Simulation summary

W (Im-3m), under a constant hydrostatic pressure of 8 GPa, in shear on (112) along [-1-11], other stresses relaxed, stress and strain counted from the hydrostatic state by DFT-r2SCAN → W–W distance for the most elongated W–W neighbor pair under 17.5% shear strain 3.434 angstrom, W–W distance for the most elongated W–W neighbor pair under 19.2% shear strain 3.466 angstrom, W–W distance for the most elongated W–W neighbor pair under 21% shear strain 3.498 angstrom
bare Cu(111), reaction Ru(tmm)(CO)3 → Ru(tmm)(CO)2* + CO* (Ru(tmm)(CO)3 = tricarbonyl(trimethylenemethane)ruthenium) at a full inhibitor layer of iodoethane (bound by EtI → C2H5* + I*; 2.7 per nm²), less one molecule per cell,, 1.48 nm² cell, gas at 10 Pa by transition-state theory on optB88-vdW//r2SCAN+rVV10 (remark: not checked against measurements; the inhibitors move aside, over an unknown barrier; with estimated vibrations) → activation energy for reaction out of the adsorbed state from the Arrhenius equation at 250 °C 0.55 eV, lg(k/s⁻¹) for the reaction starting from the adsorbed state, 250 °C 7.7, base-10 logarithm of the reverse rate coefficient in s⁻¹ at 250 °C 7.2, lg(rf / s⁻¹) per site, reverse reaction excluded, T = 250 °C 1.3
CH3-terminated amorphous SiO2 (4.1 Si-CH3 nm⁻²), Hf atom (bonded to 4 F, and to 2 O of the surface) of intact adsorbed HfF4, coverage 0.69 per nm² by r2SCAN on r2SCAN+rVV10 geometries (remark: one small patch, and a learned potential made the glass) → Bader charge on Hf in the ground state 2.72 e, Bader charge on Hf in the core-hole state, including the charge of the hole 2.98 e, extra electrons in the adsorbate's Bader volumes with the core hole relative to the ground state (overestimate of charge transfer) 0.17
adsorbed Ni atom (Ni_ad) on free-standing monolayer 1T-HfS2 by dielectric-dependent range-separated hybrid r2SCAN → highest stable charge state 2 e, most negative stable charge state -1 e
ZrO2:Ce in the polar orthorhombic phase at 12.5% cation substitution, the dopants filling adjacent (100) cation planes in turn, stress-free, Zr28Ce4O64 cell, uniform polarization reversal through the tetragonal structure by r2SCAN+rVV10 (remark: this method missed its lab check; real films switch at far lower fields) → intrinsic coercive field from the maximum slope of the switching path, forward 7.3 MV/cm, intrinsic Ec from the steepest slope of the path (backward) 7.4 MV/cm
Pd_5 on α-Al2O3(0001) with 15.3 μ-OH per nm² (hydroxylated surface), lowest form found, unreacted with the surface by rev-vdW-DF2 (remark: the same calculation in r2SCAN+rVV10 missed its lab check) → Eb = [n E_adatom/slab − E_cluster/slab − (n − 1) E_slab]/n 1.02 eV, energy per metal atom referenced to the bulk phase of the metal 1.79 eV, cohesive energy per atom of the adsorbed cluster, including its bonding to the surface, vs. free atoms (positive = bound) 2.24 eV, fragmentation energy into adsorbed clusters of 3 and 2 atoms 3.17 eV
pristine Mo(110), reaction MoCl5 → MoCl4* + Cl* at a full inhibitor layer of aniline (bound by aniline → C6H6N* + ½ H2; 2.6 per nm²), 1.54 nm² cell, gas at 10 Pa by transition-state theory on optB88-vdW//r2SCAN+rVV10 (remark: not checked against measurements; each molecule is taken to wait as the bound ion; from a constrained structure, not a true saddle; the adsorbed precursor is ionized, so this holds only at about one per cell; the inhibitors move aside, over an unknown barrier; the top may be a constrained point on the way into the layer; with estimated vibrations) → log10 of net reaction events per site per second at 250 °C, disregarding competing reactions -7.4, log10 of net reaction events per site per second at 400 °C, disregarding competing reactions -3.2, log10 of net reaction events per site per second at 550 °C, disregarding competing reactions -3.2
the reaction cyclo[C(C)CHCHCHCH]* → cyclo[C(C)CCHCHCH]* + H* on Ru(0001) by rev-vdW-DF2 → dTS(C-H), breaking bond 1.65 angstrom, ν‡ (magnitude of the imaginary frequency, fixed slab) 859 cm⁻¹, transition-state net Bader charge of the adsorbate -0.94 e, E_ZPE(TS) − E_ZPE(IS) -0.17 eV
wurtzite-type AlN with neodymium substituted on 33.3% of the cation sites, stress-free, one quasi-random Al32Nd16N48 cell by DFT-PBEsol (remark: the same calculation in r2SCAN+rVV10 missed its lab check) → piezoelectric coupling coefficient kt^2 7.9 %
cubic diamond (C), Ti(C), charge -1, spin 1/2, about D2d symmetry, nucleus: C with 4 C at 1.54 to 1.56 Å, 2.96 Å from the atom with the most spin, mean of 4 alike by r2SCAN on HSE06 geometries → N↑ − N↓ in the atom's Voronoi cell 0.000 electrons
substitutional W on the Al site at the Σ3 (112)[1-10] symmetric tilt grain boundary of CsCl-type RhAl, one solute atom per 0.87 nm² by DFT-PBEsol (remark: not checked against measurements) → min E_seg vs. substitutional solute in bulk RhAl (E_seg < 0: segregation favored) -0.91 eV
aqueous half-reaction [RuF6]²⁻ + e⁻ ⇌ [RuF6]³⁻ by ωB97M-V/C-PCM//B3LYP-D4 with no outer waters and a literature proton hydration energy (remark: the same calculation in ωB97M-V/SMD missed its lab check) → standard redox potential (vs. SHE) -0.24 V